* Cl-loss channel forming SiHFI⁻ in DEA to gaseous SiHFClI: r²SCAN-D4//ωB97X-D3(BJ) (remark: not checked against measurements) thermochemical threshold at 0 K 2.45 eV
* bare CoSi2(111), ending in a Si-Co-Si trilayer, O atom (bonded to C, and to Si of the surface) of intact adsorbed COS, coverage 0.91 per nm²: r²SCAN ΔSCF on r²SCAN+rVV10 geometries (remark: its lab check passed, but had no case like this; at best metastable, as a reacted form is lower) oxygen 1s electron binding energy below the Fermi level after calibration against a single experimental peak 531.59 eV
* AlH2(CH3O)* on Al-terminated Al3Ta(110): detailed balance with unit sticking on rev-vdW-DF2 (remark: this method missed its lab check on binding energies) common logarithm of the desorption rate coefficient k_des in s⁻¹ at 200 °C -8.0, common logarithm of the desorption rate coefficient k_des in s⁻¹ at 300 °C -3.6, common logarithm of the desorption rate coefficient k_des in s⁻¹ at 400 °C -0.5
* bare molybdenum(110), reaction C2H5S* → C2H5* + S* at a full inhibitor layer of diethyl sulfide (bound by Et2S → C2H5S* + C2H5*; 2.6 per nm²), supercell area of 1.54 nm²: r²SCAN+rVV10 (remark: this method missed its lab check on layers' densities and losses; other bonds change too; the reference surface relaxed to a lower form) activation barrier 0.53 eV
* one H2O molecule on free-standing monolayer h-BN with a triangular nine-atom hole (six B and three N) whose 9 rim atoms each carry one H, saddle-point configuration for penetration: r²SCAN+rVV10 (remark: the top lies outside the opening, and another way may avoid it) ν_imag along the path (sheet atoms frozen) 149 cm-1
* SiO2 on the polar faces of 4H-SiC, added C atom (bonded to 1 C at 1.42 Å and 3 Si at 1.80 to 1.94 Å; 3.1 Å into the 4H-SiC from the interface at the Si face (0001) of 4H-SiC) at interstitial C (charge -1; spin moment 1 μB; 3.1 Å into the 4H-SiC from the interface at the Si face (0001) of 4H-SiC) in a stack: PBEsol ΔSCF on HSE06 geometries (remark: atoms' shifts narrowly missed their lab check; one small model of the interface) initial-state (IS) core-level shift ΔEIS of C 1s, with the mean binding energy inside defect-free 4H-SiC taken as zero -0.95 eV, final-state contribution to the C 1s core-level shift relative to the mean line inside defect-free 4H-SiC -0.09 eV
* Σ3 [1-10] asymmetric tilt grain boundary joining the (441) and (225) planes in rocksalt TiN: DFT-r2SCAN (remark: not checked against measurements; the cut leaves faces that lie above the crystal's plain ones) W_sep (work of separation) 4.62 J m⁻²
* OH-terminated m-HfO2(-111) (terminal OH: 2.3 nm⁻², bridging OH: 2.3 nm⁻²), C atom (in C2H3O2; bonded to 3 H and C) of reacted acetic acid (split into C2H3O2 (on Hf) and H (on O)), coverage = 0.76/nm2: HSE06 ΔSCF on r²SCAN+rVV10 geometries (remark: its lab check passed, but had no case like this; other products may be lower) carbon 1s ionisation energy referred to the adsorbate-free surface's vacuum level after calibration against a single measured line 290.78 eV
* the gas-phase dissociative ionization e⁻ + Pt(allyl)2 → Pt(allyl) + allyl⁺ + 2 e⁻: PBE0-D3(BJ)//ωB97X-D3(BJ) (remark: not checked against measurements) thermochemical threshold at 0 K 12.19 eV
* Zn5Y (space group P6/mmm, no. 191), crystal structure from r2SCAN: HSE06 + Boltzmann transport with a constant mean free path (remark: the same calculation in r2SCAN missed its lab check) low-field Hall coefficient R0 for H ∥ a at T = 295 K 1.95 ×10⁻¹⁰ m³/C, low-field ordinary Hall coeff. (295 K, B ∥ c, n-type negative) 2.34 ×10⁻¹⁰ m³/C, directional mean of the ordinary Hall coefficient for ωcτ ≪ 1 at 295 K (RH < 0 for electrons) 2.08 ×10⁻¹⁰ m³/C
* melt-quenched amorphous InGaZnO4 (quench rate 3 K/ps), O atom (bonded to 2 In and 2 Zn; 3.67 Å from the defect) at an O vacancy holding one H (charge -1; as H on metal; the missing O was bonded to 3 In; nearest metals In at 1.6 Å, In at 2.1 Å, In at 2.2 Å, Ga at 2.9 Å and Ga at 3.5 Å): DFT-r2SCAN (remark: not checked against measurements; a learned potential made the glass; metals trap two of the electrons, and in HSE06 such forms are almost never as stable as charge +1; without the cell's charged background, about 0.2 eV higher per unit of positive charge; with the core hole its sign may differ) O 1s XPS binding energy shift (initial-state approximation) referenced to the mean of all O sites in the defect-free film 0.42 eV, initial-state ΔBE(O 1s) vs. the same atom without the defect 0.09 eV
* methylated silica glass (SiCOH) with three Si atoms for every two methyl groups (simulation cell Si27C18O45H54), reaction Si-O + H2S → Si-SH + H-O of one molecule with one Si-O bond, attack on Si bonded to 4 O, cleaving one typical 1.62 Å bond to O that bridges 2 Si at 139°: PBE0-D3(BJ) on r²SCAN+rVV10 geometries (remark: barely checked against measurements; the glass is a bond-switching model; probably about 0.2 eV too low, to judge by coupled cluster on molecules) energy of the transition state with respect to the separated reactants (free molecule and glass) 1.81 eV, energy barrier relative to the most stable pre-reaction complex at the bond 2.23 eV
* dissociation of adsorbed CH3C to adsorbed CH3 and C on the Al termination of γ-TiAl(110): r²SCAN+rVV10//rev-vdW-DF2 (remark: the same calculation in rev-vdW-DF2 missed its lab check; the slab's lower magnetic state isn't used) reaction barrier measured from the adsorbed reactant 1.42 eV
* amorphous SiO2 with 4.1 OH/nm², reaction OH* + OctPO3H2 → C8H18O3P* + H2O (OctPO3H2 = octylphosphonic acid), in-plane cell area 2.90 nm², pressure of the gas 10 Pa: transition-state theory on HSE06-D3(BJ)//r²SCAN+rVV10 (remark: r2SCAN+rVV10 missed its lab check on sticking probabilities; one patch of a glass that a learned potential made; the slab has a lower form; with estimated vibrations) log10(net TOF / s⁻¹) at 150 °C, without competing reactions -0.9, log10(net TOF / s⁻¹) at 250 °C, without competing reactions 1.5, log10(net TOF / s⁻¹) at 350 °C, without competing reactions 1.0, log10(net TOF / s⁻¹) at 450 °C, without competing reactions 0.1
* gaseous SiFCl3, name: trichlorofluorosilane: CCSD(T)//ωB97X-D3(BJ) vertical ionization energy 12.27 eV, AIE 11.77 eV, adiabatic electron affinity 0.49 eV
* amorphous Al2O3 with 7.2 OH/nm², reaction [C4H9O3P]H* + MoF6 → [C4H9O3P]MoF5* + HF at a full inhibitor layer of butylphosphonic acid (bound by BuPO3H2 + OH* → PC4H10O3* + H2O; 5.4 per nm²), in-plane cell area 1.11 nm², pressure of the gas 10 Pa: transition-state theory on r²SCAN+rVV10 (remark: not checked against measurements; one patch of a glass that a learned potential made; the reference layer relaxed to a lower form; the slab has a lower form; with estimated vibrations) Arrhenius activation energy for reaction from the adsorbed state (400 °C) 1.33 eV, log₁₀ of the Arrhenius prefactor for the surface reaction starting from the adsorbed state, in s⁻¹, at 400 °C 11.1, log10 of the first-order rate constant for reaction of the adsorbed species, in s⁻¹, at 400 °C 1.1, log10 of the rate constant of the reverse reaction in s⁻¹ at 400 °C 7.9, log10 of the reactive sticking coefficient at 400 °C -12.4